Calculated properties

- zinc-blende GaAs (space group F-43m), vacancy of As next to interstitial H, charge 0: DFT (r2SCAN) (remark: such values missed their lab check; one k-point can split like atoms by about 0.3 eV) initial-state As 3d core-level binding-energy shift relative to the perfect crystal, averaged over 2 atoms 3.7 Å from the defect center (3rd highest value among 3 site types at that distance) -0.12 eV, As 3d BE shift vs. defect-free bulk in the initial-state approximation (single atom 3.7 Å from the defect centre, 2nd highest in value of 3 environments at this distance) -0.06 eV, As 3d EB(defective) − EB(pristine), initial state only, 2-atom average for the highest-valued of 3 kinds of site at 3.7 Å from the defect centre 0.04 eV, initial-state As 3d core-level binding-energy shift relative to the perfect crystal, averaged over 2 atoms 3.9 Å from the defect center 0.21 eV, initial-state As 3d core-level binding-energy shift relative to the perfect crystal, averaged over 2 atoms 4.1 Å from the defect center -0.09 eV, initial-state chemical shift of the arsenic 3d binding energy for one atom 4.4 Å from the centre of the defect, referenced to the perfect lattice 0.22 eV